| formula | symmetry | case | functional | remark | formation energy [eV] |
|---|---|---|---|---|---|
| InCdGaF$_6$ | #149 | point defect Vac$_{F}^{×}$, 27-atom simulation cell, with respect to the elemental phases | DFT (PBEsol) | doubtful | 4.80 |
| KLiZnTe$_2$ | #119 | point defect Li$_{i}^{×}$, 25-atom simulation cell, with respect to the elemental phases | DFT (PBEsol) | - | 0.85 |
| V$_2$MoSi | #131 | point defect Va$_{Si}^{×}$, 32-atom simulation cell, with respect to the elemental phases | r2SCAN meta-GGA | - | 5.37 |
| Ta$_5$Rh | #65 | point defect Rh$_{Ta}^{×}$ (next to 2 Rh and 12 Ta), Ta-rich environment, 36 atoms per supercell | SevenNet-l3i5 (machine-learned potential) | - | 0.02 |
| YbNi$_4$Au | #216 | point defect Vac$_{Yb}^{×}$, 24-atom simulation cell, with respect to the elemental phases | mBEEF | doubtful: it includes the strain energy of another functional's geometry | 3.71 |
| Sc$_5$N$_4$ | #166 | point defect Vac$_{Sc}^{×}$ (site 1 of 3), N-rich environment, 36 atoms per supercell | r²SCAN+D3(BJ) | - | 2.53 |
| Sr2ZrTiO6 | C2/m | neutral O vacancy (4-fold site), 30-atom cell, from the pure elements | DFT (PBEsol) | doubtful | 6.17 |
| Ca$_2$Zn$_7$Ga | #115 | point defect Vac$_{Ca}^{×}$, 30-atom simulation cell, with respect to the elemental phases | DFT (PBEsol) | - | 3.18 |
| ordered YSc$_{2.5}$In$_{0.5}$N$_4$ | #160 | point defect Vac$_{Y}^{×}$ (site 2 of 2), 48-atom simulation cell, with respect to the elemental phases | r2SCAN meta-GGA | - | 9.02 |
| YRh$_2$NiSi$_2$ | #74 | point defect Rh$_{Si}^{×}$, 36-atom simulation cell, with respect to the elemental phases | HSE06 hybrid DFT | doubtful: it includes the strain energy of another functional's geometry | 1.83 |
| FeRh2Al3 | P4/mmm | neutral Fe-on-Rh antisite, 24-atom cell, from the pure elements | rMS-RPBEl | doubtful: it includes the strain energy of another functional's geometry | 2.01 |
| ordered Hf$_{0.5}$Zr$_{0.25}$Ti$_{0.25}$Se$_2$ | #1 | point defect Vac$_{Se}^{×}$ (site 6 of 8), 24-atom simulation cell, with respect to the elemental phases | PET-OMAD-S+D3(BJ) (machine-learned potential) | - | 3.17 |